## Na2Ti3Cl8 [C2/m]
r2SCAN+U results
rms displacement at 298 K (Na, a): 0.167 Å
rms displacement at 298 K (Na, b): 0.167 Å
rms displacement at 298 K (Na, c): 0.156 Å
rms displacement at 298 K (Ti, a): 0.122 Å
rms displacement at 298 K (Ti, b): 0.123 Å
rms displacement at 298 K (Ti, c): 0.126 Å

## GeF3 [R-3]
HSE results
electronic permittivity: 2.50
refractive index: 1.58
birefringence: 0.025
reflectance below the gap: 0.051
electronic polarisability: 4.33 Å³ per formula unit

## BaCu2O4 [I41/a]
r²SCAN results
static dielectric constant: 13

## Ti4CN3 [Pm-3m]
r²SCAN results
mean linear thermal expansion at 300 K: 7.1 ppm/K
mean linear thermal expansion from 300 to 1000 K: 8.7 ppm/K
fully quasi harmonic thermal expansion at 300 K: 7.4 ppm/K
electrons part of thermal expansion: 0.1 ppm/K
mean Gruneisen parameter at 300 K: 1.89
thermal pressure at 300 K: 6.0 MPa/K

## Ca2MnSbO6 [P-1]
r2SCAN+U and HSE06 results
static dielectric constant: 16

## CuCr2Te4 [Fd-3m]
r2SCAN+rVV10 results
remark: without LO-TO splitting
highest zone-center phonon frequency: 247 cm-1

## MgCdZn2S4 [I-42m], holes
r2SCAN with spin–orbit coupling results
Seebeck coefficient at 600 K (doping 1e+18 per cm³): 718 μV/K
Seebeck coefficient at 600 K (doping 1e+19 per cm³): 520 μV/K
Seebeck coefficient at 600 K (doping 1e+20 per cm³): 325 μV/K
Seebeck coefficient at 600 K (doping 1e+21 per cm³): 148 μV/K

## La2FeAlO6 [R-3]
r2SCAN+U results
rms displacement along one axis at 298 K (La): 0.071 Å
rms displacement along one axis at 298 K (Fe): 0.060 Å
rms displacement along one axis at 298 K (Al): 0.059 Å
rms displacement along one axis at 298 K (O): 0.087 Å